* Sr3Cu2Fe2O5S2 in I4/mmm: DFT-r2SCAN per-atom electron population of the occupied Cu(3d) states 9.8, mean energy of the filled copper 3d states measured from the valence band edge -2.03 eV, per-atom electron population of the occupied Fe(3d) states 5.9, mean energy of the filled iron 3d states measured from the valence band edge -4.98 eV, per-atom electron population of the occupied O(2p) states 5.2, mean energy of the filled oxygen 2p states measured from the valence band edge -4.03 eV
* SnY3B in Pm-3m, No. 221: DFT-r2SCAN per-atom electron population of the occupied Y(4d) states 1.9, DOS-weighted average of E − EF over occupied Y 4d states -1.77 eV, per-atom electron population of the occupied Sn(5s) states 1.4, DOS-weighted average of E − EF over occupied Sn 5s states -7.14 eV, per-atom electron population of the occupied Sn(5p) states 3.3, DOS-weighted average of E − EF over occupied Sn 5p states -1.85 eV
* CdPbCs2Br6 in Fm-3m, No. 225: r2SCAN+rVV10 per-atom electron population of the occupied Cs(5p) states 6.0, mean energy of the filled cesium 5p states measured from the valence band edge -7.41 eV, per-atom electron population of the occupied Pb(6s) states 2.0, mean energy of the filled lead 6s states measured from the valence band edge -6.58 eV, per-atom electron population of the occupied Pb(6p) states 1.4, per-atom electron population of the occupied Cd(4d) states 10
* Cr8Fe3CuS16 in R3m, No. 160: DFT-r2SCAN per-atom electron population of the occupied Cu(3d) states 9.7, DOS-weighted average of E − EF over occupied Cu 3d states -2.11 eV, per-atom electron population of the occupied Fe(3d) states 6.3, DOS-weighted average of E − EF over occupied Fe 3d states -3.75 eV, per-atom electron population of the occupied Cr(3d) states 4.7, DOS-weighted average of E − EF over occupied Cr 3d states -2.73 eV
* Ga2AgSr8 in C2/m, No. 12: DFT-r2SCAN per-atom electron population of the occupied Ag(4d) states 9.9, DOS-weighted average of E − EF over occupied Ag 4d states -4.64 eV, per-atom electron population of the occupied Ga(4s) states 1.7, DOS-weighted average of E − EF over occupied Ga 4s states -5.54 eV, per-atom electron population of the occupied Ga(4p) states 3.7, DOS-weighted average of E − EF over occupied Ga 4p states -0.87 eV
* C14H15NO2S in P-1: r2SCAN+rVV10 per-atom electron population of the occupied N(2p) states 4.0, mean energy of the filled nitrogen 2p states measured from the valence band edge -4.65 eV, per-atom electron population of the occupied S(3p) states 1.5, mean energy of the filled sulfur 3p states measured from the valence band edge -7.06 eV
* ε-Al30Mg23: DFT-r2SCAN per-atom electron population of the occupied Al(3p) states 2.7, DOS-weighted average of E − EF over occupied Al 3p states -3.59 eV
* AlNiSc in Pnma, No. 62: DFT-r2SCAN per-atom electron population of the occupied Sc(3d) states 1.9, DOS-weighted average of E − EF over occupied Sc 3d states -2.10 eV, per-atom electron population of the occupied Ni(3d) states 8.9, DOS-weighted average of E − EF over occupied Ni 3d states -2.28 eV, per-atom electron population of the occupied Al(3p) states 2.6, DOS-weighted average of E − EF over occupied Al 3p states -3.00 eV